LaRhPb (No. 189) / GGA-PBE / net moment 0.00 μB per atom
delafossite CuAlO2 (R-3m) / HSE / calculated band gap 3.48 eV
NaYTc2O6 (No. 146) / r²SCAN / energy of formation -2.24 eV per atom
YRhTe (No. 216) / r²SCAN / energy of formation -1.24 eV per atom